DFT results

Crystal	Case	Functional	Remark	Transition-state energy relative to that on the clean surface, both referenced to the gas phase [eV]
the reaction Rh(acac)3* → Rh(CH3C(O)CHC(CH2)O)(acac)2* + H* on Rh(111) precovered with 15.9 Zn per nm²	1.57 nm² cell, acac: acetylacetonate	RPBE//rev-vdW-DF2	it binds differently on the clean surface	1.49
the reaction Ru(hfac)2(CO)2* → Ru(CF3C(O)CC(CF3)O)(hfac)(CO)2* + H* on Ru(0001) precovered with 0.6 hfac per nm²	1.59 nm² cell, hfac: hexafluoroacetylacetonate	optB88-vdW//rev-vdW-DF2	the same calculation in rev-vdW-DF2 missed its lab check on clean surfaces' barriers	-0.39
elementary step Ir(CH2CHCH2)3* → Ir(CH2CHCH2)2(CH2CHCH)* + H* on O-covered Ir(111) with 7.4 preadsorbed O atoms per nm²	surface cell area 1.61 nm²	RPBE//rev-vdW-DF2	the barrier may be too low, as DFT didn't follow the whole path; the clean surface was searched harder than the layer; it binds differently on the clean surface	0.40
the reaction N2H4* → NH2NH* + H* on Mo(110) precovered with 2.3 (EtCp) per nm²	1.75 nm² cell	r²SCAN+rVV10//rev-vdW-DF2	the same calculation in rev-vdW-DF2 missed its lab check on clean surfaces' barriers; the clean surface's cell may differ in width	0.63
CoH(PF3)4* → CoH(PF3)3* + PF3* on Co/Si-terminated CoSi(100) with 14.1 Si/nm² preadsorbed	surface cell area 1.56 nm²	r²SCAN+rVV10//rev-vdW-DF2	the same calculation in rev-vdW-DF2 missed its lab check on clean surfaces' barriers; the slab's lower magnetic state isn't used; the clean surface's value is doubtful	1.16
Ta(CH3)3Cl2* scission to Ta(CH2)(CH3)2Cl2* + H* on Si-terminated TaSi2 (10-12) precovered by 13.8 H nm⁻²	surface cell area 1.53 nm²	optB88-vdW//rev-vdW-DF2	the same calculation in rev-vdW-DF2 missed its lab check on clean surfaces' barriers; the surface itself rearranges; it binds differently on the clean surface	1.75
reaction MoO2Br2* + H* → MoO2Br* + HBr* on Si-terminated tetragonal MoSi2(112) precovered with 7.3 H per nm²	surface cell area 1.24 nm²	optB88-vdW//rev-vdW-DF2	the same calculation in rev-vdW-DF2 missed its lab check on clean surfaces' barriers; the surface itself rearranges; the layer rearranges into a higher form than its reference, and a lower one may exist; the clean surface's value is doubtful	0.55
reaction Ti(N(CH3)2)2Cl2* → Ti(CH3NCH2)(N(CH3)2)Cl2* + H* on Si-terminated C54-TiSi2(111) precovered with 3.7 N(CH3)2 per nm²	surface cell area 1.36 nm²	optB88-vdW//rev-vdW-DF2	the same calculation in rev-vdW-DF2 missed its lab check on clean surfaces' barriers; it binds differently on the clean surface	1.33
reaction SiH3CH3* → CH3* + SiH3* on Ni/Si-terminated NiSi(111) precovered with 5.2 CH3 per nm²	surface cell area 1.16 nm²	optB88-vdW//rev-vdW-DF2	the same calculation in rev-vdW-DF2 missed its lab check on clean surfaces' barriers; the barrier may be too high, as the path starts above the reactants' lowest state; the layer rearranges into a higher form than its reference, and a lower one may exist; the clean surface was searched harder than the layer; it binds differently on the clean surface	0.55
the reaction SiHCl3* → SiCl3* + H* on Si-terminated NbSi2(10-12) precovered with 9.1 Cl per nm²	1.53 nm² cell	optB88-vdW//rev-vdW-DF2	the same calculation in rev-vdW-DF2 missed its lab check on clean surfaces' barriers; the layer has a lower arrangement that the search missed; the surface itself rearranges; counts from the reactant's rearranged layer; the top may be too high, as its layer is in a higher form than the reactant's; the search may have missed a lower arrangement of the layer; may include a further rebuilding of the surface; the clean surface's value is doubtful	1.71
reaction SiH4* → SiH3* + H* on Ni-terminated δ-Ni2Si(100) (axes b < a < c) precovered with 13.4 Si per nm²	surface cell area 1.05 nm²	RPBE//rev-vdW-DF2	the surface itself rearranges; it binds differently on the clean surface	1.91
SiHCl3* dissociation to SiCl3* + H* over Si-precovered, Si-terminated Mo3Si(110) (8.9 adatoms/nm²)	surface cell area 1.35 nm²	optB88-vdW//rev-vdW-DF2	the same calculation in rev-vdW-DF2 missed its lab check on clean surfaces' barriers; it binds differently on the clean surface; the clean surface's value is doubtful	0.45
elementary step Ni(CO)4* ⟶ Ni(CO)3* + CO* on NiSi2(111) (Si termination) precovered with 2.6 N(CH3)2/nm²	surface cell area 1.15 nm²	RPBE//rev-vdW-DF2	it binds differently on the clean surface	1.19